pristine AlN (10-10) facet, Cl atom (bonded to Al of the surface) of reacted SiCl4 (split into Cl3Si (on Al and N) and Cl (on Al)), areal coverage of 1.08 per square nanometer / r2SCAN ΔSCF on r2SCAN+rVV10 geometries (remark: not checked against measurements; other products may be lower) / Cl 2p3/2 core-level shift with respect to Si-bound Cl in gaseous SiCl4 -3.16 eV / Cl 2p3/2 BE shift, initial-state part (reference: Cl bonded to Si in gas-phase SiCl4) -1.74 eV / screening contribution to the Cl 2p3/2 binding energy shift with respect to Cl bound to Si in gaseous SiCl4 -1.42 eV
InGaZnO4 in a low-density amorphous state at 4.75 g/cm³, In atom (with a share of the trapped electrons; neighbours O at 2.21, 2.31 and 2.37 Å; nearest metal In at 3.52 Å; 2.91 Å from the defect) at interstitial H (charge -1; as a hydroxyl; nearest metals Ga at 2.4 Å, Zn at 2.7 Å, In at 2.7 Å, In at 2.9 Å and Ga at 2.9 Å) / r2SCAN meta-GGA (remark: not checked against measurements; a learned potential made the glass; it may ionize in a larger cell; metals trap two of the electrons, and in HSE06 such forms are almost never as stable as charge +1; without the cell's charged background, about 0.2 eV higher per unit of positive charge; with the core hole its sign may differ) / initial-state ΔBE(In 1s) vs. the In mean in the defect-free film -0.54 eV / In 1s binding energy shift without final-state effects, relative to the same atom in the absence of the defect -0.93 eV
the reaction AlH2* + CuCl* → AlH2Cl* + Cu* on Cu(111) / harmonic transition-state theory on optB88-vdW//rev-vdW-DF2 (remark: the same calculation in rev-vdW-DF2 missed its lab check on barriers; the saddle is only one stage's, and another may be higher; DFT didn't follow the whole path) / lg(k_rev/s⁻¹) at 300 °C, site-normalised, unit coverages 10.1
W_6 on the (101) face of α-cristobalite SiO2, single silanol number 4.9 OH/nm², lowest-energy isomer identified, without surface reaction / r2SCAN+rVV10 (remark: this method missed its lab check; may include a change of the surface itself; rests on an intact structure that is metastable against reacting with the surface) / cluster binding energy per atom vs. separated adatoms on the surface (positive = bound) 4.51 eV / detachment energy of one atom to an isolated adatom 5.78 eV / excess energy per atom relative to the bulk metal 3.60 eV / E_b/n relative to isolated gas-phase atoms (positive = bound) 4.75 eV / fragmentation energy into adsorbed clusters of 4 and 2 atoms 7.60 eV / fragmentation energy into adsorbed clusters of 3 and 3 atoms 8.68 eV
reaction Ti(HN(CH3)2)(N(CH3)2)2(NH2)(Cp)* → Ti(N(CH3)2)2(NH2)(Cp)* + HN(CH3)2* on N/Ti-terminated TiN(100) / rev-vdW-DF2 / Ti-N bond length in the transition state (breaking bond) 2.92 Å / imaginary frequency of the transition state (magnitude, rigid slab) 52 cm-1 / q_Bader(ads) at the TS -0.68 e / change in forward activation energy on including zero-point energy -0.03 eV
gaseous Rh(CO)(PF3)⁺, singlet, cation of: carbonyl(trifluorophosphine)rhodium / ωB97X-D3(BJ) / r(Rh-C) 1.841 Å / r(Rh-P) 2.134 Å / C–Rh–P angle 86 °
dissociation of adsorbed CHNH2 into CHNH* and H* on Al-terminated RuAl(100) / RPBE//rev-vdW-DF2 / E_a from the adsorbed reactant 0.69 eV
a-In–Ga–Zn–O with cation ratio In:Ga:Zn = 3:1:1, O atom (neighbours Ga at 1.94 Å (which has 4 O), In at 2.07 Å (4 O), In at 2.19 Å (6 O), In at 2.30 Å (6 O)), sample 2, generated by quenching, no defect introduced, smeared by 1 eV, energy axis anchored to the peak position measured for ZnO / r2SCAN with half a core hole (remark: such values missed their lab check; a learned potential made the glass) / onset energy of the oxygen K-edge NEXAFS spectrum at the 0.25 Mb level 531.93 eV / intensity-weighted mean energy of the O K-edge absorption (528–548 eV) 538.55 eV / energy position of peak 1 of 2 in the O K-edge X-ray absorption near-edge structure 534.8 eV / position of the 2nd of 2 oxygen K-edge absorption peaks 537.9 eV
an isolated pair of neutral Co and Ta atoms, lowest electronic state found, relative to the separate atoms / scalar-relativistic LDA (remark: not checked against measurements; lacks spin-orbit coupling, which matters here) / E_int at R = 1.6 Å -2.260 eV / E_int at R = 1.8 Å -5.109 eV / E_int at R = 2 Å -5.406 eV
gas-phase dissociative ionization e⁻ + TMDSO → (CH3)2SiHOSiH(CH2)CH3 + H⁺ + 2 e⁻, parent molecule: 1,1,3,3-tetramethyldisiloxane / B2GP-PLYP-D3(BJ)//ωB97X-D3(BJ) (remark: not checked against measurements) / 0 K thermochemical threshold energy 17.80 eV
substrate-free Hf0.5Zr0.5O2 film 6 cation layers thick, cut parallel to the (010) plane of the monoclinic P21/c crystal, alternating planes of hafnium and zirconium, uptake of 1 HCl per 27 Å² cell on each face / LDA on r2SCAN+rVV10 geometries (remark: not checked against measurements) / surface energy γ (mean of both faces, relative to the crystal and free HCl at 0 K) 0.67 J/m2 / E_rel w.r.t. monoclinic P21/c bulk and HCl(g) at 0 K 184.8 meV per cation / adsorption energy per HCl relative to the bare film (negative if favorable) -1.622 eV
(0001)-oriented β-Si3N4 with surface concentrations of 6.0 × 10¹⁴ NH2/cm² and 6.0 × 10¹⁴ NH/cm², W atom (in F5H5HfN3W; bonded to N and 5 F) of the adsorbed product of the step Hf-N-H* + WF6 → Hf-N-WF5* + HF (earlier: HfCl4 binds at N-H and loses Cl as HCl, then NH3 replaces the grafted group's Cl with NH2, releasing HCl (three times)), areal coverage of 0.67 per square nanometer / HSE06 ΔSCF on r2SCAN+rVV10 geometries (remark: its lab check passed, but had no case like this; its calibration, in a metal, may not carry over; the product may have lower forms; less sure, as electrons probably drifted into a level that the hole pulls down; functionals disagree widely; less sure for a transition metal in a compound) / tungsten 4f7/2 ionisation energy referred to the adsorbate-free surface's vacuum level after calibration against a single measured line 39.96 eV